Simulation summary

[SCAN+rVV10] Ca2Bi3 (space group C2/m, no. 12): calculated band gap = 0.00 eV
[WC] Ti3CrCN3 (space group R3m, no. 160): density of states within about 0.4 eV of the Fermi level = 0.349 states/eV per atom, spin polarisation near the Fermi level = -3.51 %, largest spin moment on one atom = 2.144 μB